Simulation summary

* the gas-phase reaction Ru(C2H5)Cp(CO)2 + Si(OH)3(Si(OH)3) → Ru(Si(OH)3)(C2H5)(CO)2 + Si(OH)3(cyclo[CHCHCHCHCH]), second reactant: a molecular model of an oxygen vacancy, which is an Si-Si bond; surface modeled: silica: ωB97X-V r(Ru–Si) for the bond formed in the first product 2.29 Å, BO_Mayer(Ru–Si) of the new bond in product 1 1.00, Hirshfeld charge of Ru in the first product 0.24 e